Within r²SCAN, ScHfZnGa (space group P4mm) is found to have an average QTAIM atomic volume of Sc of 11.9 Å³, an average QTAIM atomic volume of Hf of 17.1 Å³, an average QTAIM atomic volume of Zn of 20.5 Å³ and an average QTAIM atomic volume of Ga of 22.6 Å³.
Sr3Pt2Zn3 (space group Cmcm) was studied in r²SCAN, where its average QTAIM atomic volume of Sr equals 20.8 Å³, its average QTAIM atomic volume of Pt equals 31.5 Å³ and its average QTAIM atomic volume of Zn equals 23.8 Å³.
Within r²SCAN, Ba3In8Pd3 (space group #71) is found to have an average QTAIM atomic volume of Ba of 27.8 Å³, an average QTAIM atomic volume of Pd of 25.0 Å³ and an average QTAIM atomic volume of In of 27.4 Å³.
K2PdBr6 (space group Fm-3m) was studied in r2SCAN+rVV10, where its average QTAIM atomic volume of K equals 22.1 Å³, its average QTAIM atomic volume of Pd equals 14.0 Å³ and its average QTAIM atomic volume of Br equals 34.3 Å³.
NiPTm (space group #194) was studied in r²SCAN, where its average QTAIM atomic volume of Tm equals 14.2 Å³, its average QTAIM atomic volume of Ni equals 14.5 Å³ and its average QTAIM atomic volume of P equals 19.7 Å³.
Within r²SCAN, Fe2GaW (space group #225) is found to have an average QTAIM atomic volume of Fe of 11.6 Å³, an average QTAIM atomic volume of W of 15.7 Å³ and an average QTAIM atomic volume of Ga of 12.4 Å³.
Within r2SCAN+rVV10, CuAlI2Br2 (space group C2) is found to have an average QTAIM atomic volume of Cu of 16.3 Å³, an average QTAIM atomic volume of Al of 6.1 Å³, an average QTAIM atomic volume of I of 46.8 Å³ and an average QTAIM atomic volume of Br of 38.2 Å³.
Within r²SCAN, Pt5Rh5W2 (space group #12) is found to have an average QTAIM atomic volume of W of 12.5 Å³, an average QTAIM atomic volume of Rh of 14.1 Å³ and an average QTAIM atomic volume of Pt of 16.0 Å³.
ErRh2Si2 (space group #139) was studied in r²SCAN, where its average QTAIM atomic volume of Er equals 15.0 Å³, its average QTAIM atomic volume of Rh equals 18.6 Å³ and its average QTAIM atomic volume of Si equals 13.8 Å³.
Within r2SCAN+rVV10, LaNaSe4Sn2 (space group #10) is found to have an average QTAIM atomic volume of Na of 9.7 Å³, an average QTAIM atomic volume of La of 22.4 Å³, an average QTAIM atomic volume of Sn of 23.9 Å³ and an average QTAIM atomic volume of Se of 35.3 Å³.
Au4BaGe3 (space group #123) was studied in r²SCAN, where its average QTAIM atomic volume of Ba equals 24.7 Å³, its average QTAIM atomic volume of Au equals 23.5 Å³ and its average QTAIM atomic volume of Ge equals 18.1 Å³.
B2O6PaRb (space group #15) was studied in r²SCAN, where its average QTAIM atomic volume of Rb equals 26.6 Å³, its average QTAIM atomic volume of Pa equals 16.0 Å³, its average QTAIM atomic volume of B equals 1.7 Å³ and its average QTAIM atomic volume of O equals 17.6 Å³.